{"compound": "Fe2 Ni4 Pt1", "space_group": "No. 8", "method": "PET-OMat-S (machine-learned potential)", "minimum optical phonon frequency ω_min at the Γ point (imaginary modes negative) [cm-1]": 102.5}
{"compound": "Cs2 H6 Na1 Sc1", "space_group": "No. 225", "method": "r²SCAN", "V/N [Å³ per atom]": 18.2}
{"compound": "Al3 In4 Sb7", "space_group": "No. 8", "system": "antimony-site bismuth (Bi_Sb) (site 5 of 7), site fraction 1/21", "method": "HSE", "remark": "doubtful: it includes the strain energy of another functional's geometry", "ΔE_sub [eV]": 0.42}
{"compound": "D019 Ti3In", "system": "indium-site platinum (Pt_In), site fraction 1/6", "method": "v2-sregTM", "density of states within about 0.4 eV of the Fermi energy [states/eV per atom]": 1.292}
{"compound": "Pb3 S1 Se2", "space_group": "No. 15", "system": "neutral selenium-on-lead antisite defect (Se_Pb) (site 2 of 2), vs. pure elements, 36 atoms/cell", "method": "r2SCAN+rVV10", "defect formation enthalpy ΔH_f [eV]": 2.50}
{"compound": "Cu2 Nb1 Ti2 W1", "space_group": "No. 99", "method": "PET-OMat-S (machine-learned potential)", "θ_D from the mean sound velocity [K]": 334.5}
{"compound": "Li2 S1(010) slab", "space_group": "No. 62", "system": "9.4 Å thin film", "method": "rSCAN", "ionisation energy [eV]": 5.33}
{"compound": "Ag1 Ni4 S8(001) slab", "space_group": "No. 216", "system": "9.6 Å thin film", "method": "GGA-PBEsol", "density of states within about 0.2 eV of the Fermi energy [states/eV per atom]": 0.466}